DFT-PBEsol run on Hf4S in #13 finished: density of electronic states g(E) within roughly 0.2 eV on either side of the Fermi level = 0.554 states/eV per atom
PET-OMat-S (machine-learned potential) run on SnSi6CGe6 in Cm, Bi substituting for Ge (site 6 of 6), 1 in 18 finished: energy of substitution = 1.21 eV
PET-OMat-S (machine-learned potential) run on NaSr2Ta3O9 in P-3m1, neutral Na-on-Ta antisite (site 1 of 2), 45-atom cell, from the pure elements finished: E_f = -0.67 eV
DFT-r2SCAN run on ZrMnPt2 in #139, neutral manganese vacancy (V_{Mn}), 32-atom supercell finished: mean outward relaxation of the nearest neighbours around the defect = -0.034 Å, maximum change in position of a host atom = 0.169 Å
DFT-r2SCAN run on EuI2 in #14, sulfur replacing iodine (S_{I}) (4-fold site), 1 out of 16 finished: energy of substitution = 0.30 eV
DFT-r2SCAN run on ordered PbTe0.5S0.5 in #47 finished: cell volume per atom = 30.8 Å^3/atom
N12 run on ScInAl in #187, (11-20) face, 13.9-Å-thick slab finished: density of electronic states g(E) within roughly 0.2 eV on either side of the Fermi level = 0.546 states/eV per atom
vdW-DF-cx run on SnPO3F in P21/c, sheet, 1 layer finished: IP = 6.71 eV